We ran SCAN+rVV10 on Ca$_2$AsH(1 0 0) surface (P4/nmm, No. 129) (film 6.5 angstroms in thickness) (remark: doubtful: it includes the strain energy of another functional's geometry) and found that its surface energy per unit area is 0.81 J/m². We ran HSE06 hybrid DFT on the (100) surface of Hf4Rh3Zn (I4/mmm) (11.6 Å film) (remark: doubtful: it includes the strain energy of another functional's geometry) and found that its surface energy per unit area is 1.57 J/m². We ran HISS on the (1 0 0) facet of barium strontium chloride (Ba$_2$SrCl$_6$) (Immm, No. 71) (film 10.1 angstroms in thickness) (remark: doubtful: it includes the strain energy of another functional's geometry) and found that its surface energy per unit area is 0.27 J/m². We ran MACE-MPA-0 (machine-learned potential) on the (1 0 0) facet of cobalt silicide (CoSi) (Pnma, No. 62) (film 5.3 angstroms in thickness) and found that its surface energy per unit area is 2.33 J/m². We ran r2SCAN+rVV10 on the (1 1 0) facet of ScZrRuCo intermetallic (F$\bar{4}$3m, No. 216) (film 8.9 angstroms in thickness) and found that its surface energy per unit area is 2.37 J/m². When the (1 1 0) facet of calcium scandium hafnium nitride (CaScHf$_2$N$_4$) (Imma, No. 74) (film 11.4 angstroms in thickness) is calculated with HSE06 hybrid DFT (remark: doubtful: it includes the strain energy of another functional's geometry), the surface energy per unit area is 1.21 J/m². We ran DFT (PBEsol) on In$_3$P$_2$As(1 0 0) surface (Pmn2$_1$, No. 31) (film 10.5 angstroms in thickness) and found that its surface energy per unit area is 0.63 J/m². We ran HSE06 hybrid DFT on the (1 0 0) facet of V$_5$Ru$_2$Fe intermetallic (I4/mmm, No. 139) (film 10.3 angstroms in thickness) (remark: doubtful: it includes the strain energy of another functional's geometry) and found that its surface energy per unit area is 3.14 J/m². When FrGaSSe(1 0 0) surface (P$\bar{1}$, No. 2) (film 11.1 angstroms in thickness) is calculated with HSE06 hybrid DFT, the surface energy per unit area is 0.32 J/m². When the (0 1 0) facet of Au$_3$Ag$_4$ intermetallic (Immm, No. 71) (film 8.2 angstroms in thickness) is calculated with EAM (force field), the surface energy per unit area is 1.00 J/m². When the (110) surface of MgIrRhAl (F-43m) (6.4 Å film) is calculated with r2SCAN+SOC (remark: doubtful: it includes the strain energy of another functional's geometry), the surface energy per unit area is 2.15 J/m². We ran N12 on the (110) surface of YbB6 (Pm-3m) (14.5 Å film) (remark: doubtful: it includes the strain energy of another functional's geometry) and found that its surface energy per unit area is 3.20 J/m². When the (1 0 0) facet of Ir$_3$Ni$_7$ intermetallic (C2/m, No. 12) (film 12.6 angstroms in thickness) is calculated with DFT (PBEsol), the surface energy per unit area is 3.10 J/m². When the (0 0 1) facet of scandium silver telluride (ScAgTe$_2$) (P$\bar{4}$2$_1$m, No. 113) (film 13.7 angstroms in thickness) is calculated with r2SCAN meta-GGA, the surface energy per unit area is 0.32 J/m². We ran DFT (PBEsol) on the (1 0 0) facet of vanadium tantalum carbide (VTaC$_2$) (C2/m, No. 12) (film 19.4 angstroms in thickness) and found that its surface energy per unit area is 1.63 J/m². We ran HSE12s on the (11$\bar{2}$0) facet of nickel tin antimonide (Ni$_2$SnSb) (P$\bar{6}$m2, No. 187) (film 7.8 angstroms in thickness) (remark: doubtful: it includes the strain energy of another functional's geometry) and found that its surface energy per unit area is 1.35 J/m². We ran DFT-LDA on the (1 0 1) facet of vanadium gallium carbide (V$_6$Ga$_2$C) (I4/mmm, No. 139) (film 4.4 angstroms in thickness) (remark: doubtful: it includes the strain energy of another functional's geometry) and found that its surface energy per unit area is 2.58 J/m². We ran r2SCAN meta-GGA on the (101) surface of Hf5Ru4Co (P4/mmm) (6.3 Å film) and found that its surface energy per unit area is 2.77 J/m². We ran vdW-DF3-opt1 on the (1 0 0) facet of yttrium zirconium phosphide (Y$_2$ZrP$_3$) (I4/mmm, No. 139) (film 9.7 angstroms in thickness) (remark: doubtful: it includes the strain energy of another functional's geometry) and found that its surface energy per unit area is 1.66 J/m². We ran r2SCAN meta-GGA on the (100) surface of La2Cu2Ga (Immm) (8.6 Å film) and found that its surface energy per unit area is 1.01 J/m². We ran PET-OMAD-S (machine-learned potential) on the (11-20) surface of MgHg3Te4 (R3m) (11.5 Å film) and found that its surface energy per unit area is 0.21 J/m². We ran r2SCAN+SOC on the (11$\bar{2}$0) facet of Sc$_2$Ir$_3$Zn intermetallic (P$\bar{3}$m1, No. 164) (film 13.3 angstroms in thickness) and found that its surface energy per unit area is 2.07 J/m². When Si$_2$CGe(0 1 0) surface (Cm, No. 8) (film 6.6 angstroms in thickness) is calculated with DFT (PBEsol), the surface energy per unit area is 1.20 J/m². We ran DFT (PBEsol) on the (10$\bar{1}$0) facet of In$_6$Sn intermetallic (R$\bar{3}$, No. 148) (film 8.1 angstroms in thickness) and found that its surface energy per unit area is 0.38 J/m².